DFT results

DFT-HSE06 gives K2CdGeSe4 (Pca21) a calculated direct band gap of 2.50 eV.